## F2O6P2Ti (P-3m1, trigonal), 2D sheet, 3 monolayers
LDA results
me*: 0.87 m₀

## AlB3Co8 (P422, tetragonal)
MACE-MPA-0 (machine-learned potential) results
compression modulus: 221 GPa

## ditantalum silicide (I4/mcm, tetragonal), lead on the tantalum site, on 1 of 16 sublattice sites
r2SCAN results
substitutional energy: 3.94 eV

## Ca4GeS5 (I4, tetragonal), (100) facet, 13.3 Å slab
PBEsol results
calculated lowest direct band-gap energy E_dir: 2.146 eV